compound	space group	system	method	remark	result
D022 Al3Hf	I4/mmm	r2SCAN structure	DFT-HSE06	-	resistivity–mean free path product for transport along a, constant-λ approximation 14.9 ×10⁻¹⁶ Ω m²; ρ₀λ product along c (constant mean free path approximation) 16.3 ×10⁻¹⁶ Ω m²; resistivity-mean free path product ρλ in the constant-λ approximation (from the orientationally averaged conductivity) 15.3 ×10⁻¹⁶ Ω m²
orthorhombic Y4C5	Pbam, No. 55	crystal structure from r2SCAN, cell edges c, a, b in order of increasing length	LAK	-	resistivity–mean free path product for transport along a, constant-λ approximation 26.4 ×10⁻¹⁶ Ω m²; (ρ₀λ)_b, constant mean free path 23.6 ×10⁻¹⁶ Ω m²; ρ₀λ product along c (constant mean free path approximation) 16.3 ×10⁻¹⁶ Ω m²; resistivity-mean free path product ρλ in the constant-λ approximation (from the orientationally averaged conductivity) 21.2 ×10⁻¹⁶ Ω m²
cubic LiRhAl2	Fm-3m, No. 225	-	r²SCAN with spin–orbit coupling	not checked against measurements	ρλ at constant λ 8.43 ×10⁻¹⁶ Ω m²
hexagonal WNiP2	P6_3/mmc, No. 194	DFT-r2SCAN optimised crystal structure	LAK	-	resistivity–mean free path product for transport along a, constant-λ approximation 23.9 ×10⁻¹⁶ Ω m²; ρ₀λ product along c (constant mean free path approximation) 21.6 ×10⁻¹⁶ Ω m²; resistivity-mean free path product ρλ in the constant-λ approximation (from the orientationally averaged conductivity) 23.1 ×10⁻¹⁶ Ω m²
W2NiB2	Immm	r2SCAN structure, axes a < b < c	LAK	-	resistivity–mean free path product for transport along a, constant-λ approximation 17.9 ×10⁻¹⁶ Ω m²; (ρ₀λ)_b, constant mean free path 17.8 ×10⁻¹⁶ Ω m²; ρ₀λ product along c (constant mean free path approximation) 18.3 ×10⁻¹⁶ Ω m²; resistivity-mean free path product ρλ in the constant-λ approximation (from the orientationally averaged conductivity) 18.0 ×10⁻¹⁶ Ω m²
tetragonal Zr4NiP	P4/mcc, No. 124	DFT-r2SCAN optimised crystal structure	DFT-r2SCAN	-	resistivity–mean free path product for transport along a, constant-λ approximation 20.1 ×10⁻¹⁶ Ω m²; ρ₀λ product along c (constant mean free path approximation) 15.3 ×10⁻¹⁶ Ω m²; resistivity-mean free path product ρλ in the constant-λ approximation (from the orientationally averaged conductivity) 18.2 ×10⁻¹⁶ Ω m²
monoclinic cobalt diantimonide	P2_1/c, No. 14	after r2SCAN structural relaxation, unit cell with b < a < c	DFT-r2SCAN	-	resistivity-mean free path product ρλ in the constant-λ approximation (from the orientationally averaged conductivity) 139 ×10⁻¹⁶ Ω m²
tetragonal SrAg2Si2	I4/mmm, No. 139	-	RPBE	not checked against measurements	resistivity–mean free path product for transport along a, constant-λ approximation 18.3 ×10⁻¹⁶ Ω m²; ρ₀λ product along c (constant mean free path approximation) 12.5 ×10⁻¹⁶ Ω m²; direction-averaged ρ₀λ product (constant mean free path approximation) 15.8 ×10⁻¹⁶ Ω m²
YMg4Cu	Cmmm	r2SCAN structure, axes c < a < b	r²SCAN with spin–orbit coupling	-	resistivity–mean free path product for transport along a, constant-λ approximation 25.5 ×10⁻¹⁶ Ω m²; (ρ₀λ)_b, constant mean free path 31.6 ×10⁻¹⁶ Ω m²; ρ₀λ product along c (constant mean free path approximation) 12.9 ×10⁻¹⁶ Ω m²; resistivity-mean free path product ρλ in the constant-λ approximation (from the orientationally averaged conductivity) 20.3 ×10⁻¹⁶ Ω m²
tetragonal MgRuSn4	I4/mcm, No. 140	DFT-r2SCAN optimised crystal structure	r²SCAN with spin–orbit coupling	-	resistivity–mean free path product for transport along a, constant-λ approximation 78.0 ×10⁻¹⁶ Ω m²; ρ₀λ product along c (constant mean free path approximation) 24.8 ×10⁻¹⁶ Ω m²; resistivity-mean free path product ρλ in the constant-λ approximation (from the orientationally averaged conductivity) 45.4 ×10⁻¹⁶ Ω m²
hexagonal LiPt	P-6m2, No. 187	-	LAK	not checked against measurements	resistivity–mean free path product for transport along a, constant-λ approximation 7.17 ×10⁻¹⁶ Ω m²; ρ₀λ product along c (constant mean free path approximation) 34.8 ×10⁻¹⁶ Ω m²; direction-averaged ρ₀λ product (constant mean free path approximation) 9.75 ×10⁻¹⁶ Ω m²
NaAuGe	Imm2	r2SCAN structure, axes a < b < c	r²SCAN with spin–orbit coupling	-	resistivity–mean free path product for transport along a, constant-λ approximation 12.6 ×10⁻¹⁶ Ω m²; (ρ₀λ)_b, constant mean free path 39.3 ×10⁻¹⁶ Ω m²; ρ₀λ product along c (constant mean free path approximation) 19.1 ×10⁻¹⁶ Ω m²; resistivity-mean free path product ρλ in the constant-λ approximation (from the orientationally averaged conductivity) 19.1 ×10⁻¹⁶ Ω m²
B2 YCd	Pm-3m	r2SCAN structure	LAK	-	ρλ at constant λ 13.0 ×10⁻¹⁶ Ω m²
hexagonal SrTl2	P6_3/mmc, No. 194	DFT-r2SCAN optimised crystal structure	r²SCAN with spin–orbit coupling	-	resistivity–mean free path product for transport along a, constant-λ approximation 55.5 ×10⁻¹⁶ Ω m²; ρ₀λ product along c (constant mean free path approximation) 60.1 ×10⁻¹⁶ Ω m²; resistivity-mean free path product ρλ in the constant-λ approximation (from the orientationally averaged conductivity) 57.0 ×10⁻¹⁶ Ω m²
CsCl-type LiAg	Pm-3m	-	RPBE	not checked against measurements	ρλ at constant λ 10.6 ×10⁻¹⁶ Ω m²
hexagonal CaZnSi	P6_3/mmc, No. 194	DFT-r2SCAN optimised crystal structure	DFT-PBEsol	-	resistivity–mean free path product for transport along a, constant-λ approximation 60.6 ×10⁻¹⁶ Ω m²; ρ₀λ product along c (constant mean free path approximation) 55.9 ×10⁻¹⁶ Ω m²; resistivity-mean free path product ρλ in the constant-λ approximation (from the orientationally averaged conductivity) 58.9 ×10⁻¹⁶ Ω m²